According to r²SCAN, a Sn-for-Mg substitution (Sn(Mg)) (next to 2 Ag, 1 Au, 5 La and 4 Mg) in Mg4La2AuAg [Amm2, orthorhombic] (1 out of 16) has a density of electronic states g(E) within roughly 0.4 eV on either side of the Fermi level of 0.600 states/eV per atom.
At the rVV10 level, SnSe5 [C2/m, monoclinic] (remark: without LO-TO splitting) shows a highest optical phonon frequency at Γ of 237 1/cm.
At the r²SCAN+D4 level, As substituting for Te (site 1 of 2) in CdZn3S2Te2 [P3m1] (1 in 8) shows an energy of substitution of 1.00 eV.
According to r²SCAN, a neutral Mo vacancy (site 5 of 7) in W2Mo13 [P-1] (30-atom cell, Mo-rich) has a formation energy of 3.32 eV.
At the r²SCAN level, neutral Y on the Ga site (Y(Ga)) in YAu2Ga2 [I4/mmm, tetragonal] (calculated in a cell of 25 atoms) shows an average outward movement of the atoms coordinating the defect site of 0.128 Å and a maximum host-atom displacement of 0.179 Å.
According to HSE06, a (100) film of ZrPd2Zn2 (about 11 Å thick (on the ordered crystal's own axes), with Ni for the outermost Pd) has a computed VBM–CBM gap of 0.00 eV.
At the HSE06 level, an O-for-N substitution (O(N)) (next to 3 Hf and 3 V) in HfV3Ga2N2 [P3m1, trigonal] (1 out of 8) shows a density of electronic states g(E) within roughly 0.4 eV on either side of the Fermi level of 0.399 states/eV per atom.
At the HSE06 level, an As-for-Al substitution (As(Al)) in Rh2O3(II)-type Al2O3 (1 out of 16) shows a lattice parameter a of 7.035 Å, a cell parameter along the b axis of 4.817 Å, a unit-cell edge length c of 5.002 Å, an avg. dopant–NN distance (6 neighbors) of 2.109 Å and a volume change per atom of 2.434 %.
According to r²SCAN, an Y-for-Ca substitution (Y(Ca)) in CaMgSn6 [P4/mmm, tetragonal] (1 out of 4) has an energy of substitution of -0.23 eV.
According to WC, ordered Mg0.25Cd0.75Se [P-43m, cubic] has a conduction-band effective mass of 0.09 mₑ.
According to HSE06, the (110) V3CoNi2 surface [P4/mmm, tetragonal] (8.9 Å thick layer) has a density of electronic states g(E) within roughly 0.2 eV on either side of the Fermi level of 0.721 states/eV per atom.
At the PBEsol level, an Al-for-Pb substitution (Al(Pb)) (site 3 of 3) in xilingolite (Pb3Bi2S6) (with 16.7% aluminum) shows a computed widest band gap in the vicinity of the Fermi level of 0.610 eV and a computed HOMO-LUMO energy gap ΔE_HL of 0.000 eV.
At the r²SCAN level, BaAg2Ge2 [I4/mmm, tetragonal] shows a formation energy from the elements of -0.36 eV atom⁻¹.
According to revTPSS, Ti5Te4 [I4/m] has a density of electronic states g(E) within roughly 0.4 eV on either side of the Fermi level of 0.885 states/eV per atom.
According to PET-OMat-S (machine-learned potential), the (110) NbW2Si6 surface [I4/mmm, tetragonal] (6.8 Å thick layer) has an E_surf of 1.98 J m-2.
At the r²SCAN+rVV10 level, LaAgMoWO8 [I-4, tetragonal] (remark: doubtful: it includes the strain energy of another functional's geometry) shows an E_mix (ref. LaAgMo2O8 and LaAgW2O8, both I-4) of -1.221 meV per atom.
At the r²SCAN+SOC level, the (110) surface of Y3PSb2 [I4/mmm] (11.9 Å film) shows a density of electronic states g(E) within roughly 0.2 eV on either side of the Fermi level of 0.074 states/eV per atom.
At the PBEsol level, neutral Ti on the Ge site (Ti(Ge)) in Ti2VGe2 [P4/mbm, tetragonal] (calculated in a cell of 30 atoms) shows a density of electronic states g(E) within roughly 0.4 eV on either side of the Fermi level of 0.732 states/eV per atom.
At the PBEsol level, the (010) surface of Sr2IrGa2 [C2/m] (6.5 Å film) shows a density of electronic states g(E) within roughly 0.2 eV on either side of the Fermi level of 0.580 states/eV per atom.
According to r²SCAN+rVV10, Ni3Se4O10Cl2 [C2/m, monoclinic] (remark: not the ground state) has a largest on-site spin moment of 1.680 μB.
According to HISS, YRh2GaSi [P4/nmm, tetragonal] has a density of electronic states g(E) within roughly 0.4 eV on either side of the Fermi level of 0.424 states/eV per atom.
According to PBEsol, a Br-for-Te substitution (Br(Te)) (site 2 of 3) in ordered ZnSe0.5Te0.5 [Cm, monoclinic] (1 out of 9) (remark: doubtful) has an energy of substitution of 0.61 eV.
At the optB88-vdW level, the (100) surface of Nb3Si2 [P4/mbm] (16.8 Å film) shows a density of electronic states g(E) within roughly 0.2 eV on either side of the Fermi level of 0.667 states/eV per atom.
According to LDA, the (001) YZr5In6 surface [Immm, orthorhombic] (20.0 Å thick layer) has a density of electronic states g(E) within roughly 0.2 eV on either side of the Fermi level of 0.864 states/eV per atom.
According to HSE06, the (010) MnCr2WO8 surface [Cmmm, orthorhombic] (9.6 Å thick layer) (remark: not the ground state; doubtful) has a computed VBM–CBM gap of 0.54 eV.
According to HISS, the (010) RbNa2Bi surface [Pmmn, orthorhombic] (10.8 Å thick layer) has an ionisation energy of 3.01 eV.
According to PET-OMat-S (machine-learned potential), Cs2As3 [Fmmm, orthorhombic] has a formation energy from the elements of -0.46 eV atom⁻¹.
According to HSE06, the (010) ordered In0.2Ga0.2Al0.6Sb surface [Imm2, orthorhombic] (8.8 Å thick layer) has an ionisation energy of 5.09 eV.
According to r²SCAN+rVV10, CuFeBr2I2 [P1, triclinic] has a largest on-site spin moment of 3.734 μB.
At the SOGGA level, the (100) LaCu3P2 surface [C2/m, monoclinic] (19.8 Å thick layer) shows a density of electronic states g(E) within roughly 0.2 eV on either side of the Fermi level of 0.346 states/eV per atom.
At the r²SCAN+SOC level, AgPtCu10 [I4/mmm, tetragonal] shows a density of electronic states g(E) within roughly 0.4 eV on either side of the Fermi level of 0.274 states/eV per atom and an E_mix (ref. AgCu5 and PtCu5, both P4/mmm) of 0.558 meV per atom.
According to PET-OMat-S (machine-learned potential), Ca3In3Sn2 [Cmcm, orthorhombic] has a formation energy from the elements of -0.45 eV atom⁻¹.